Simulation summary

Compound & Space group & Case & Theory & Remark & Highest phonon wavenumber at q = 0 (without LO–TO splitting) [cm⁻¹] \\
\hline
triclinic Sc$_{4}$La$_{3}$BiO$_{12}$ & P1, No. 1 & (001) in-plane biaxial strain of +1% & r2SCAN & without LO-TO splitting & 684 \\
rhombohedral MgCdZn$_{3}$Se$_{5}$ & R3m, No. 160 & lattice parameters set to MgCdZn$_{3}$S$_{5}$ values & PBEsol & without LO-TO splitting & 385 \\
GeTi2SiSb2 & P-4m2 & - & PBEsol & without LO-TO splitting & 298 \\
tetragonal In$_{2}$Ga$_{2}$AlSb$_{5}$ & I-4m2, No. 119 & - & PBEsol & without LO-TO splitting & 314 \\
orthorhombic Ge$_{2}$N$_{2}$O & Cmc2$_{1}$, No. 36 & - & PBEsol & without LO-TO splitting & 881 \\
tetragonal Ag$_{2}$HgGeTe$_{4}$ & I-4, No. 82 & (001) in-plane biaxial strain of +0.75% & r2SCAN & without LO-TO splitting & 207 \\
rhombohedral SrPtSi$_{2}$ & R-3m, No. 166 & - & PET-OMat-S (machine-learned potential) & without LO-TO splitting & 302 \\
monoclinic Zn$_{6}$S$_{5}$Te & Cm, No. 8 & +2% uniaxial deformation along [010], cell otherwise fixed & r2SCAN & without LO-TO splitting & 331 \\
orthorhombic Cu$_{2}$HgSnSe$_{2}$Te$_{2}$ & Fmm2, No. 42 & - & PET-OMAD-S (machine-learned potential) & without LO-TO splitting & 202 \\
monoclinic MgGaTlSe$_{2}$Te$_{2}$ & C2, No. 5 & - & PET-MAD-S 1.6 (machine-learned potential) & without LO-TO splitting & 265 \\
Ba4O3 & P-43m & +1.2% biaxial strain in the (111) plane & MACE-MPA-0 (machine-learned potential) & without LO-TO splitting & 293 \\
rhombohedral Mg$_{2}$Zn$_{3}$SSe$_{4}$ & R3m, No. 160 & - & PBEsol & without LO-TO splitting & 347 \\